{"formula": "cesium vanadium bromide Cs2VBr4", "sg": "I4/mmm", "xc": "r2SCAN+U+rVV10", "cell volume per atom [Å^3/atom]": 35.4}
{"formula": "barium zirconium fluoride BaZr2F11", "sg": "Ibam", "xc": "r²SCAN", "cell volume per atom [Å^3/atom]": 17.9}
{"formula": "Sc-V-Cu-Zn compound ScVCu4Zn2", "sg": "P4/mmm", "xc": "r²SCAN", "cell volume per atom [Å^3/atom]": 13.5}
{"formula": "La-Co-Al compound LaCoAl11", "sg": "C2/m", "xc": "r²SCAN", "cell volume per atom [Å^3/atom]": 16.8}
{"formula": "Ca12Cu6Al", "sg": "Im-3", "xc": "r²SCAN", "cell volume per atom [Å^3/atom]": 28.3}
{"formula": "Ac2AsH2I", "sg": "P-3m1", "xc": "r²SCAN", "cell volume per atom [Å^3/atom]": 24.8}
{"formula": "WRhPt4", "sg": "Pmmm", "xc": "r²SCAN", "cell volume per atom [Å^3/atom]": 15.0}
{"formula": "La-Y-Ni compound LaY3Ni8", "sg": "R3m", "xc": "r²SCAN", "cell volume per atom [Å^3/atom]": 15.3}
{"formula": "Ba3Sr2Au4", "sg": "C2/m", "xc": "r²SCAN", "cell volume per atom [Å^3/atom]": 39.1}
{"formula": "ordered CaAs0.5P0.5", "sg": "P3m1", "xc": "r2SCAN+rVV10", "cell volume per atom [Å^3/atom]": 24.9}
{"formula": "Cm(SO4)(OH)", "sg": "P21/c", "xc": "r²SCAN", "cell volume per atom [Å^3/atom]": 11.4}
{"formula": "Ba4NS", "sg": "C2/m", "xc": "r2SCAN+rVV10", "cell volume per atom [Å^3/atom]": 39.3}